{"compound": "NaCaErF6", "space_group": "P3", "system": "element: Na, temperature: 600, vacancies: 2", "method": "PET-OMat corrected by r2SCAN, by classical dynamics", "log ionic conductivity of Na (or its upper limit) at 600 K with 2% of its sites empty [log₁₀ of S/cm]": -0.68, "activation energy of Na's diffusion with 2% of its sites empty, in dynamics under a potential corrected by DFT [eV]": -0.11}
{"compound": "sodium aluminum fluoride (NaAl2F7)", "space_group": "Imma", "system": "element: Na, temperature: 600, vacancies: 2", "method": "PET-MAD corrected by r2SCAN, by classical dynamics", "log ionic conductivity of Na (or its upper limit) at 600 K with 2% of its sites empty [log₁₀ of S/cm]": -2.75, "activation energy of Na's diffusion with 2% of its sites empty, in dynamics under a potential corrected by DFT [eV]": 0.31}
{"compound": "sodium aluminum fluoride (NaAlF4)", "space_group": "Cmcm", "system": "element: Na, temperature: 600, vacancies: 2", "method": "PET-MAD corrected by r2SCAN, by classical dynamics", "log ionic conductivity of Na (or its upper limit) at 600 K with 2% of its sites empty [log₁₀ of S/cm]": -1.74}